DFT results

crystal & case & functional & remark & electronic reaction energy [eV] & reaction free energy with each gas at 1 bar (200 °C) [eV] & reaction free energy with each gas at 1 bar (300 °C) [eV] & reaction free energy with each gas at 1 bar (400 °C) [eV] \\
\hline
reaction 4 TiCpCl3(g) + SiHCl3(g) + H2(g) → TiSi(s) + 3 TiCl4(g) + 10 C2H2(g) + 3 HCl(g) & - & optB88-vdW//rev-vdW-DF2 & this method missed its lab check, putting depositions too far uphill & 26.42 & 17.57 & 15.94 & 14.31 \\
overall reaction Ti(N(CH3)2)4(g) + 2 SiH3N(CH3)2(g) → TiSi2(s) + 4 HN(CH3)2(g) + 2 CH3NCH2(g) + 2 H2(g) & - & r²SCAN+rVV10//rev-vdW-DF2 & this method missed its lab check, putting depositions too far uphill & 3.01 & -0.21 & -0.85 & -1.50 \\
the reaction Ni(iPr-amd)2(g) + 4 SiH3Cl(g) → NiSi2(s) + 2 CH3CH(CH3)NCHCH3(g) + 2 SiCl2(g) + 2 CH3CN(g) + C2H2(g) + 8 H2(g) & iPr-amd: N,N'-diisopropylacetamidinate & rev-vdW-DF2 & this method missed its lab check, putting depositions too far uphill & 6.56 & -1.35 & -2.76 & -4.18 \\
reaction 21/5 Ti5Si3(s) + SiH3CH3(g) → 17/5 Ti5Si4(s) + 3 TiH2(s) + TiC(s) & - & r²SCAN+rVV10//rev-vdW-DF2 & not checked against measurements & -4.53 & -3.40 & -3.13 & -2.86 \\
reaction Ru(cymene)(chd)(g) + 2/3 O3(g) → Ru(s) + cyclo[C(C(CH2)(CH3))CHCHC(CH3)CHCH](g) + C6H6(g) + 2 H2O(g) & chd: 1,3-cyclohexadiene, cymene: p-cymene & rev-vdW-DF2 & this method missed its lab check, putting depositions too far uphill & -5.28 & -7.24 & -7.63 & -8.02 \\
the reaction NiCp(NO)(g) + 5/2 H2(g) → Ni(s) + 5/2 C2H4(g) + NO(g) & - & rev-vdW-DF2 & this method missed its lab check, putting depositions too far uphill & 0.91 & 0.76 & 0.67 & 0.59 \\
reaction Mo((CH3)3CN)2(N(CH3)2)2(g) + 2 SiH4(g) → MoSi2(s) + 2 CH3C(CH2)CH3(g) + 2 CH3NCH2(g) + 6 H2(g) + N2(g) & - & r²SCAN+rVV10//rev-vdW-DF2 & this method missed its lab check, putting depositions too far uphill & 2.53 & -3.46 & -4.52 & -5.60 \\
reaction 2 Ni(PF3)4(g) + 3/2 [Al(N(CH3)2)3]2(g) → Ni2Al3(s) + 8 PF3(g) + 9 CH3NCH2(g) + 9/2 H2(g) & - & rev-vdW-DF2 & this method missed its lab check, putting depositions too far uphill & 16.58 & 0.84 & -1.97 & -4.78 \\
reaction IrF6(g) + Zn(C2H5)2(g) → Ir(s) + Zn(g) + 2 C2H2(g) + 6 HF(g) & - & RPBE//rev-vdW-DF2 & this method missed its lab check, putting depositions too far uphill & 0.07 & -4.90 & -5.86 & -6.82 \\
the reaction Rh(C2H4)2(acac)(g) + 43/6 O3(g) → Rh(s) + 7 CO2(g) + 2 CO(g) + 15/2 H2O(g) & acac: acetylacetonate & optB88-vdW//rev-vdW-DF2 & this method missed its lab check, putting depositions too far uphill & -52.52 & -58.06 & -59.24 & -60.40 \\
reaction 5/2 W(s) + CH3CH2I(g) → 1/2 WI2(s) + 2 WC(s) + 5/2 H2(g) & - & rev-vdW-DF2 & not checked against measurements & -0.76 & -1.79 & -1.91 & -2.02 \\
the reaction 2 Cu(s) + N2O(g) → Cu2O(s) + N2(g) & - & r²SCAN+rVV10//rev-vdW-DF2 & not checked against measurements & -1.89 & -1.95 & -1.95 & -1.96 \\
reaction Mo2N(s) + MoO2Cl2(g) → MoCl2(s) + MoO2(s) + MoN(s) & - & RPBE//rev-vdW-DF2 & this method missed its lab check, putting depositions too far uphill & -0.62 & 0.64 & 0.89 & 1.13 \\
reaction Co(tmeda)Cl2(g) + CH3CH(CH3)OH(g) → Co(s) + tmeda(g) + CH3C(CH3)O(g) + 2 HCl(g) & tmeda: tetramethylethylenediamine & rev-vdW-DF2 & this method missed its lab check, putting depositions too far uphill & 1.33 & -0.39 & -0.68 & -0.97 \\
reaction Sc(acac)3(g) + 11/2 Si2Cl6(g) + 1/2 H2(g) → ScSi(s) + 10 SiCl2(g) + 9/2 C2H2(g) + 6 CO(g) + 13 HCl(g) & acac: acetylacetonate & rev-vdW-DF2 & this method missed its lab check, putting depositions too far uphill & 48.88 & 26.28 & 22.15 & 18.04 \\
reaction WH2Cp2(g) + 4/17 (CH3)3CNH2(g) → W(s) + 62/17 CH3CCH(g) + 2/17 N2(g) & - & optB88-vdW//rev-vdW-DF2 & this method missed its lab check, putting depositions too far uphill & 4.82 & 2.24 & 1.73 & 1.22 \\
reaction Co(iPr-amd)2(g) + 4 SiH2I2(g) → CoSi2(s) + 2 SiI4(g) + 4 CH3CCH(g) + 2 CH3CN(g) + 10 H2(g) + N2(g) & iPr-amd: N,N'-diisopropylacetamidinate & r²SCAN+rVV10//rev-vdW-DF2 & this method missed its lab check, putting depositions too far uphill & 12.80 & 1.48 & -0.45 & -2.40 \\
the reaction 11/3 Ni2Al3(s) + Ni(CO)4(g) → 4/3 Al2O3(s) + 25/3 NiAl(s) + 4 C(s) & - & optB88-vdW//rev-vdW-DF2 & this method missed its lab check, putting depositions too far uphill & -15.70 & -13.98 & -13.65 & -13.30 \\
the reaction 7/6 [Al(N(CH3)2)3]2(g) + TiI4(g) → TiAl(s) + 4/3 AlI3(g) + 7/2 HN(CH3)2(g) + 7/2 CH3NCH2(g) & - & r²SCAN+rVV10//rev-vdW-DF2 & this method missed its lab check, putting depositions too far uphill & 8.79 & 3.33 & 2.28 & 1.25 \\
the reaction 1/2 [Cu(iPr-amd)]2(g) → Cu(s) + CH3CH(CH3)NC(CH3)NC(CH3)CH3(g) + 1/2 H2(g) & iPr-amd: N,N'-diisopropylacetamidinate & RPBE//rev-vdW-DF2 & this method missed its lab check, putting depositions too far uphill & 0.21 & -0.82 & -1.00 & -1.18 \\
reaction of gaseous ZrCl4 with 4 SiH2Cl2(g) to give solid ZrSi2, 2 SiCl2(g) and 8 HCl(g) & - & RPBE//rev-vdW-DF2 & this method missed its lab check, putting depositions too far uphill & 9.14 & 5.86 & 5.23 & 4.59 \\
reaction Zr(N(CH3)2)4(g) + 3/2 [AlI3]2(g) + 5/2 H2(g) → ZrAl3(s) + 4 CH3NCH2(g) + 9 HI(g) & - & r²SCAN+rVV10//rev-vdW-DF2 & this method missed its lab check, putting depositions too far uphill & 15.28 & 8.89 & 7.76 & 6.64 \\
reaction 3 Ni(s) + Al(CH3)3(g) → Ni3Al(s) + 3/4 C(s) + 9/4 CH4(g) & - & RPBE//rev-vdW-DF2 & this method missed its lab check, putting depositions too far uphill & -2.82 & -3.14 & -3.22 & -3.28 \\
balanced reaction Pt(CH3)2(CO)2(g) + 2 NH3(g) ⟶ Pt(s) + 5 H2(g) + 2 CO(g) + 2 HCN(g) & - & optB88-vdW//rev-vdW-DF2 & this method missed its lab check, putting depositions too far uphill & 5.39 & 0.70 & -0.04 & -0.79 \\